{"formula": "monoclinic barium diselenide (BaSe2)", "sg": "C2/c", "xc": "GGA-PBEsol", "highest phonon frequency at q = 0 for the cell used in the calculation [cm⁻¹]": 217.7}
{"formula": "tetragonal Li2TlI2Cl", "sg": "I-42m", "xc": "MACE-MPA-0 (machine-learned potential)", "highest phonon frequency at q = 0 for the cell used in the calculation [cm⁻¹]": 362.3}
{"formula": "KAuGa2Te4", "sg": "I-4", "xc": "PET-OMat-S (machine-learned potential)", "remark": "doubtful: it relaxed to a cell whose proportions differ from the given one's by over 8%", "highest phonon frequency at q = 0 for the cell used in the calculation [cm⁻¹]": 191.8, "AuGaTe2–KGaTe2 mixing energy (I-42d endmembers as reference) [meV atom⁻¹]": 89.27}
{"formula": "monoclinic Ca2La2AlGaS8", "sg": "Pm", "xc": "SevenNet-l3i5 (machine-learned potential)", "highest phonon frequency at q = 0 for the cell used in the calculation [cm⁻¹]": 467.5}
{"formula": "Cs2I3BrF2", "sg": "I4mm", "xc": "PET-MAD-S 1.6 (machine-learned potential)", "highest phonon frequency at q = 0 for the cell used in the calculation [cm⁻¹]": 295.9, "CsI2F–CsBr2F mixing energy (P4/mmm endmembers as reference) [meV atom⁻¹]": -21.35}
{"formula": "monoclinic yttrium aluminum indium nitride Y3Al3In2N8", "sg": "P2/m", "xc": "MACE-MPA-0 (machine-learned potential)", "highest phonon frequency at q = 0 for the cell used in the calculation [cm⁻¹]": 667.4}
{"formula": "tetragonal Cs3NaLa2Ru2O12", "sg": "P-4m2", "xc": "SevenNet-l3i5 (machine-learned potential)", "highest phonon frequency at q = 0 for the cell used in the calculation [cm⁻¹]": 679.4, "Cs2LaRuO6–Na2LaRuO6 mixing energy (Fm-3m endmembers as reference) [meV atom⁻¹]": -1.496}
{"formula": "trigonal titanium tin platinum selenide TiSnPtSe6", "sg": "P312", "xc": "rev-vdW-DF2", "highest phonon frequency at q = 0 for the cell used in the calculation [cm⁻¹]": 224.2}
{"formula": "monoclinic Ca-Mg-Co-Rh compound Ca2MgCoRh", "sg": "C2/c", "xc": "r²SCAN", "remark": "doubtful", "highest phonon frequency at q = 0 for the cell used in the calculation [cm⁻¹]": 305.3}
{"formula": "monoclinic ZnSnSiO5", "sg": "C2/c", "xc": "rigid-ion Morse (force field)", "highest phonon frequency at q = 0 for the cell used in the calculation [cm⁻¹]": 943.9}
{"formula": "orthorhombic Cu2BiSbS2F4", "sg": "Amm2", "xc": "PET-MAD-S 1.6 (machine-learned potential)", "highest phonon frequency at q = 0 for the cell used in the calculation [cm⁻¹]": 437.2}
{"formula": "monoclinic Bi4S3O3", "sg": "Cc", "xc": "MACE-MPA-0 (machine-learned potential)", "highest phonon frequency at q = 0 for the cell used in the calculation [cm⁻¹]": 509.7}
{"formula": "orthorhombic Ca5Ir3S4O8", "sg": "Amm2", "xc": "r²SCAN", "remark": "doubtful", "highest phonon frequency at q = 0 for the cell used in the calculation [cm⁻¹]": 608.8, "largest local spin magnetic moment μ_spin [μ_B]": 0.616, "Ca5Ir3O12–Ca5Ir3S12 mixing energy (P-62m endmembers as reference) [meV atom⁻¹]": 151.4}
{"formula": "Cr2Cu2SbS6", "sg": "C2/m", "xc": "MACE-MPA-0 (machine-learned potential)", "highest phonon frequency at q = 0 for the cell used in the calculation [cm⁻¹]": 408.9}
{"formula": "tetragonal Ba5SrLu4O10Te2", "sg": "I4mm", "xc": "MACE-MPA-0 (machine-learned potential)", "highest phonon frequency at q = 0 for the cell used in the calculation [cm⁻¹]": 672.0, "Sr3Lu2O5Te–Ba3Lu2O5Te mixing energy (P4/mmm endmembers as reference) [meV atom⁻¹]": -5.505}
{"formula": "orthorhombic Ca2InGaPN", "sg": "Imm2", "xc": "MACE-MPA-0 (machine-learned potential)", "highest phonon frequency at q = 0 for the cell used in the calculation [cm⁻¹]": 624.0, "Ca2InGaN2–Ca2InGaP2 mixing energy (P4mm endmembers as reference) [meV atom⁻¹]": 79.45}